Computed values

- Ca6NiAu5 (space group No. 123): r²SCAN bulk modulus 56 GPa